lone rhodium adatom on monolayer MoTe₂
functional: HSE06+D3(BJ)//r2SCAN+rVV10
remark: the same calculation in r2SCAN+rVV10 missed its lab check on metal adatoms
adsorption energy referenced to the isolated gas-phase atom (negative if bound): -2.877 eV

SiC (carborundum) in F4̄3m, cubic, tantalum on the silicon sublattice at the C-core 90° Shockley partial dislocation, Burgers vector 1/6⟨112⟩, line along ⟨110⟩, glide plane (111), core structure: glide set, with the double-period reconstruction, one defect per 12.3 Å of line
functional: DFT (r2SCAN)
remark: this method missed its lab check in Si
defect–dislocation interaction energy at defect charge q = +1, with attraction counted as positive: 0.94 eV

MoCl₅ adsorbed on the clean GaAs(110) surface, undissociated, 0.74 molecules/nm²
functional: r2SCAN+rVV10
remark: this method missed its lab check; partly dissociated, with a bond stretched by over 18%
E_ads (negative for stable adsorption): -2.14 eV

otherwise H-covered Ge(110), band of the rock of SiH2 bonded to C and Ge (mixed with the rock of CH3 bonded to Si; one mode per cell) at the reacting site after the step SiH3CH3(g) → SiH2CH3* + H* (at two bonded surface atoms (bare Ge and bare Ge)), 1.4 nm² cell
functional: DFT-PBEsol
remark: not checked against measurements; the product may have lower forms
IR intensity per cell with the field normal to the surface: 0.2 km/mol

amorphous In-Ga oxide (In:Ga = 2:1), O atom (bonded to 2 In and 1 Ga; 3.74 Å from the defect) at interstitial H (charge +1; as a hydroxyl; nearest metals In at 2.5 Å, In at 2.6 Å, In at 2.8 Å, Ga at 2.8 Å and In at 3.1 Å)
functional: DFT (r2SCAN)
remark: not checked against measurements; a learned potential made the glass; without the cell's charged background, about 0.2 eV higher per unit of positive charge; with the core hole its sign may differ
O 1s BE shift (initial state only) vs. mean O BE of the defect-free film: 0.22 eV
O 1s binding energy shift in the initial-state approximation, relative to the same atom without the defect: 0.21 eV

amorphous HfO2 on amorphous SiO2, Si atom (bonded to 4 O at 1.60 to 1.64 Å; 7.4 Å from the defect's centre; 1.5 Å into the amorphous SiO2 from the other interface) at interstitial H (charge +1; 5.7 Å into the amorphous SiO2 from the interface) in a stack
functional: HSE06 ΔSCF
remark: atoms' shifts narrowly missed their lab check; one small model of the interface; the frozen core made Si's shifts 12% too large in test molecules
Si 2p core-level shift with respect to the mean binding energy in the interior of a-SiO₂ without the defect: 0.06 eV

RhAl (rhodium aluminide) in Pm3̄m, cubic, P interstitial, PH₃ and H₂ partial pressures of 1 bar each, compound formation neglected
functional: DFT (r2SCAN)
remark: not checked against measurements; the small cell strains the interstitial, raising its energy
log10 of the phosphorus solubility (atoms per host atom) at 100 °C: -77.4
log10 of the phosphorus solubility (atoms per host atom) at 400 °C: -42.4
log10 of the phosphorus solubility (atoms per host atom) at 800 °C: -26.0

pristine RuAl(110), ordered monolayer of the phosphonic acid C11H23O3P (R-PO(OH)2 → RPO3H* + ½ H2, R = undec-10-enyl)
functional: optB88-vdW on rev-vdW-DF2 geometries
remark: not checked against measurements; r2SCAN+rVV10's magnetism here may be an artefact; a small difference, which magnifies errors
differential reaction energy per molecule from 3.19 to 3.99 molecules/nm² (negative = favorable): -3.0 eV